DFT results

amorphous InGaZnO4 (cooled at 3 K/ps), H atom (of a hydroxyl; nearest O at 0.988 and 1.82 Å; its O has Zn at 2.11 Å (which has 5 O), In at 2.24 Å (6 O), Zn at 2.48 Å (5 O)) at interstitial H (charge -1; as a hydroxyl; nearest metals In at 2.5 Å, In at 2.5 Å, In at 2.7 Å, Zn at 2.8 Å and Zn at 2.8 Å) by LAK on r2SCAN geometries (remark: such values missed their lab check, which had only other elements; a learned potential made the glass; it may ionize in a larger cell; metals trap two of the electrons, and in HSE06 such forms are almost never as stable as charge +1; includes a lasting rearrangement of the glass) => quadrupole coupling C_Q of ²H 0.217 MHz, field-gradient asymmetry η 0.07